DFT results

- orthorhombic V12FeGe3 (Pmmm, No. 47): r2SCAN mean Bader charge (V) 0.46 e, mean Bader charge (Fe) -1.34 e, mean Bader charge (Ge) -1.41 e
- orthorhombic Cu2AgGa (Pmmn, No. 59): r2SCAN plasma frequency 7.71 eV, rms Fermi velocity 10.2 ×10⁵ m/s, resistivity times mean free path 8.81 ×10⁻¹⁶ Ω m², lowest plasma frequency 6.80 eV, highest plasma frequency 8.75 eV, resistivity times mean free path along best axis 7.32 ×10⁻¹⁶ Ω m²
- NaAlO2 (Pna21): r2SCAN mean Bader charge (Na) 0.87 e, mean Bader charge (Al) 2.56 e, mean Bader charge (O) -1.71 e
- hexagonal Zr6FeAs2 (P-62m, No. 189): r2SCAN volume 20 Å³/atom
- tetragonal NbGaAl2 (I-4m2, No. 119): r2SCAN field gradient Vzz (Nb) -6.56 ×10²¹ V/m², field gradient's asymmetry (Nb) 0.00, quadrupole coupling size (Nb) 50.7 MHz, highest NQR line (Nb) 8.46 MHz, field gradient Vzz (Ga) -2.01 ×10²¹ V/m², field gradient's asymmetry (Ga) 0.00
- Fe2Co5Pt5 (C2/m): r2SCAN site moments (Fe) 3.26 μB
- orthorhombic In3PTe3 (Pmn21, No. 31): r2SCAN+rVV10 distance to the next valence band 0.01 eV
- orthorhombic NbCr2P (Cmcm, No. 63): r2SCAN (remark: With all its spins parallel, the crystal lies 92 meV per spin above this order in r2SCAN, which is far less than in the model. So its spins don't follow the model, and none of these values can be relied on) mean spins with what they induce (Cr) 2.18 μB